Calculated properties

hexagonal Zr₃Hf₃Sc (P6₃/m)
functional: r2SCAN
DOS at the Fermi level: 0.62 per eV per atom